HSE06 hybrid DFT run on ordered Hf0.5Zr0.5O2 in No. 7, complex of Ti substituting for Hf and C substituting for O, polar orthorhombic phase, Hf and Zr in alternate (001) planes, charge -1, spin 1/2, on the O site with 2 Hf and 1 Zr at a mean 2.11 Å, about C1 symmetry, nucleus: O with 2 Zr at 2.03 to 2.15 Å and 1 Hf at 2.11 Å, 2.93 Å from the atom with the most spin (remark: this charge is never the stable one) finished: net p spin on the atom (in its PAW sphere) = 0.013 electrons